First-principles data

* LiNbO3-type ZnTiO3 (R3c): a search for surface states (r²SCAN) (remark: a learned potential puts a cut that couldn't be used 0.18 J/m² lower) calculated reach of empty surface states into the gap 0.14 eV, calculated reach of filled surface states into the gap 0.37 eV, calculated part of the gap that surface states fill 0.51 eV
* Ag3SbS4 (Pmn21), Ti on Ag's site: r²SCAN, against HSE06's band edges defect's donor level, below the conduction-band bottom 0.43 eV, defect's acceptor level, above the valence-band top 0.76 eV, defect's deepest level, from the nearer band edge 0.43 eV
* double perovskite Sr2CdTeO6: r2SCAN shear modulus 53 GPa, Young's modulus 139 GPa
* Sr2MgWO6 (strontium magnesium tungsten oxide) (Fm-3m, No. 225), (111) face: r2SCAN surface energy 1.46 J/m2
* AgCdGaTe3 (silver cadmium gallium telluride) (Cm, No. 8): derived from HSE06, and from the study of doping limits (r²SCAN+rVV10, against HSE06's band edges) span between the two doping limits 0.64 eV
* (001) Ba2ZrSe2S2 surface (I4/mmm, No. 139): r²SCAN+rVV10 surface energy 0.43 J/m2
* Mn4FeGa intermetallic (Cmmm, No. 65): r2SCAN mean surface energy of the equilibrium shape 1.787 J/m², flatness of the equilibrium shape 1, elongation of the equilibrium shape 1.04, sphericity of the equilibrium shape 0.95, formation energy of a 5 nm particle 0.073 eV per atom
* Rb2CeTe3O12 (R-3m, No. 166): HSE06 calculated least direct gap 3.42 eV, calculated band gap with spin-orbit coupling 3.40 eV